Calculated properties

Y6PdBi2 (space group P-62m), (10-10) slab, 7.2 Å thick film / r²SCAN / mean NN distance 3.006 angstrom / extent of the slab's atomic coordinates along the surface normal 5.457 angstrom / shortest interatomic distance 2.854 angstrom
TaNbNi (space group Fddd), (100) surface, 7.5 Å film / r²SCAN / mean NN distance 2.506 angstrom / extent of the slab's atomic coordinates along the surface normal 6.263 angstrom / shortest interatomic distance 2.416 angstrom
ErV2Ga4 (space group I4/mmm), (101) slab, 4.0 Å thick film / GGA-PBEsol / mean NN distance 2.460 angstrom / extent of the slab's atomic coordinates along the surface normal 2.595 angstrom / shortest interatomic distance 1.854 angstrom
tistarite (Ti2O3), (11-20) slab, 7.6 Å thick film / r²SCAN / mean NN distance 1.947 angstrom / extent of the slab's atomic coordinates along the surface normal 6.824 angstrom / shortest interatomic distance 1.848 angstrom
Zr2Ta3Ge4 (space group P21/c), (010) slab, 10.4 Å thick film / r²SCAN / mean NN distance 2.635 angstrom / extent of the slab's atomic coordinates along the surface normal 9.139 angstrom / shortest interatomic distance 2.513 angstrom
Ca2CdBi2 (space group Cmc21), (100) slab, 4.7 Å thick film / GGA-PBEsol / mean NN distance 2.989 angstrom / extent of the slab's atomic coordinates along the surface normal 4.059 angstrom / shortest interatomic distance 2.932 angstrom
AgCd2GaSe4 (space group Cm), (010) slab, 8.4 Å thick film / HSE / mean NN distance 2.479 angstrom / extent of the slab's atomic coordinates along the surface normal 7.470 angstrom / shortest interatomic distance 2.318 angstrom
TaNb2Al9 (space group C2/m), (110) slab, 10.5 Å thick film / r²SCAN / mean NN distance 2.659 angstrom / extent of the slab's atomic coordinates along the surface normal 9.242 angstrom / shortest interatomic distance 2.604 angstrom
V2Al3, (100) film, around 9 Å thick, {310} surface in the parent cubic setting, substitutional Sn on the outermost Al sites / GGA-PBEsol / mean NN distance 2.542 angstrom / vertical height h between the lowest and highest atoms 8.026 angstrom / nearest-neighbor distance between a substituted site and the rest of the film 2.663 angstrom
HfZrGe2 (space group Pmc21), (010) slab, 5.3 Å thick film / r²SCAN / mean NN distance 2.648 angstrom / extent of the slab's atomic coordinates along the surface normal 4.551 angstrom / shortest interatomic distance 2.568 angstrom
CoPdSn2 (space group P-3m1), (10-10) slab, 6.8 Å thick film / GGA-PBEsol / mean NN distance 2.530 angstrom / extent of the slab's atomic coordinates along the surface normal 5.154 angstrom / shortest interatomic distance 2.477 angstrom
AuAg5 (space group P4/mmm), (110) slab, 6.1 Å thick film / r²SCAN / mean NN distance 2.864 angstrom / extent of the slab's atomic coordinates along the surface normal 4.091 angstrom / shortest interatomic distance 2.846 angstrom
HfNi6Si6 (space group P6/mmm), (10-11) slab, 11.1 Å thick film / r²SCAN / mean NN distance 2.346 angstrom / extent of the slab's atomic coordinates along the surface normal 9.717 angstrom / shortest interatomic distance 2.274 angstrom
Fe5Co4 (space group I4/mmm), (110) slab, 11.9 Å thick film / GGA-PBEsol / mean NN distance 2.396 angstrom / extent of the slab's atomic coordinates along the surface normal 9.897 angstrom / shortest interatomic distance 2.339 angstrom
SmCd2, (10-10) film, thickness ~9 Å, Ag replacing the outermost Cd atoms / GGA-PBEsol / mean NN distance 2.928 angstrom / vertical height h between the lowest and highest atoms 6.867 angstrom / nearest-neighbor distance between a substituted site and the rest of the film 2.771 angstrom
Cr3Pd2, (110) film, thickness ~8 Å, Fe replacing the outermost Cr atoms / GGA-PBEsol (remark: doubtful) / mean NN distance 2.432 angstrom / vertical height h between the lowest and highest atoms 5.840 angstrom / nearest-neighbor distance between a substituted site and the rest of the film 2.389 angstrom
NiAu (space group P4/nmm), (110) surface, 8.0 Å film / r²SCAN / mean NN distance 2.476 angstrom / extent of the slab's atomic coordinates along the surface normal 6.169 angstrom / shortest interatomic distance 2.332 angstrom
Ru2Si (space group C2/m), (100) slab, 4.9 Å thick film / GGA-PBEsol / mean NN distance 2.371 angstrom / extent of the slab's atomic coordinates along the surface normal 4.046 angstrom / shortest interatomic distance 2.355 angstrom
ZrReS4 (space group C2/m), sheet, 1L / r2SCAN+rVV10 / mean NN distance 2.423 angstrom / vertical height h between the lowest and highest atoms 3.250 angstrom / cell parameter a 6.748 angstrom / length of lattice vector b 11.88 angstrom
Ni5Al (space group P-62m), (10-10) slab, 7.4 Å thick film / r²SCAN / mean NN distance 2.395 angstrom / extent of the slab's atomic coordinates along the surface normal 6.044 angstrom / shortest interatomic distance 2.382 angstrom
CdSn3Se4 (space group P4/mmm), (110) slab, 5.9 Å thick film / r²SCAN / mean NN distance 2.702 angstrom / extent of the slab's atomic coordinates along the surface normal 3.225 angstrom / shortest interatomic distance 2.650 angstrom
HfCo4Ge6 (space group I-42m), (001) slab, 4.3 Å thick film / r²SCAN / mean NN distance 2.385 angstrom / extent of the slab's atomic coordinates along the surface normal 3.651 angstrom / shortest interatomic distance 2.315 angstrom
ZrS2I2 (space group P-1), sheet, N = 2 layers / HSE06+D3 / mean NN distance 2.510 angstrom / vertical height h between the lowest and highest atoms 11.04 angstrom / mean spacing of neighbouring layers 7.097 angstrom
Mg2Cd3S2Se3 (space group Cm), (010) slab, 8.4 Å thick film / HSE / mean NN distance 2.489 angstrom / extent of the slab's atomic coordinates along the surface normal 6.980 angstrom / shortest interatomic distance 2.369 angstrom
TiIrP (space group P-62m), (10-10) slab, 21.5 Å thick film / r²SCAN / mean NN distance 2.409 angstrom / extent of the slab's atomic coordinates along the surface normal 20.24 angstrom / shortest interatomic distance 2.309 angstrom
Cr3Al4 (space group I4/mmm), (100) slab, 4.5 Å thick film / GGA-PBEsol (remark: doubtful) / mean NN distance 2.561 angstrom / extent of the slab's atomic coordinates along the surface normal 3.406 angstrom / shortest interatomic distance 2.396 angstrom
Ru2IrSi3 (space group P4/mmm), (110) surface, 8.3 Å film / r²SCAN / mean NN distance 2.454 angstrom / extent of the slab's atomic coordinates along the surface normal 6.380 angstrom / shortest interatomic distance 2.369 angstrom
Ca2YGa6 (space group P6/mmm), (10-10) slab, 6.3 Å thick film / GGA-PBEsol (remark: doubtful) / mean NN distance 2.731 angstrom / extent of the slab's atomic coordinates along the surface normal 4.504 angstrom / shortest interatomic distance 2.506 angstrom
GaO, (110) film, thickness ~9 Å, Al replacing the outermost Ga atoms / GGA-PBEsol / mean NN distance 1.803 angstrom / vertical height h between the lowest and highest atoms 7.422 angstrom / nearest-neighbor distance between a substituted site and the rest of the film 1.713 angstrom
Ba3Sr2Ca (space group Cmmm), (100) slab, 6.6 Å thick film / r²SCAN / mean NN distance 4.040 angstrom / extent of the slab's atomic coordinates along the surface normal 5.655 angstrom / shortest interatomic distance 3.929 angstrom
Cd2HgTe3 (space group Cc), (010) slab, 20.7 Å thick film / HSE / mean NN distance 2.811 angstrom / extent of the slab's atomic coordinates along the surface normal 18.96 angstrom / shortest interatomic distance 2.769 angstrom
LaCoC2 (space group Cc), (010) slab, 8.1 Å thick film / r²SCAN / mean NN distance 1.811 angstrom / extent of the slab's atomic coordinates along the surface normal 6.498 angstrom / shortest interatomic distance 1.338 angstrom